First-principles data

ordered Sr0.2Ca0.8Te (space group I4/mmm)
functional: r2SCAN+rVV10
elastic stiffness constant C11: 73.1 GPa
elastic stiffness constant C12: 34.3 GPa
elastic stiffness constant C13: 13.4 GPa
elastic stiffness constant C33: 94.8 GPa
elastic stiffness constant C44: 19.5 GPa
elastic stiffness constant C66: 40.6 GPa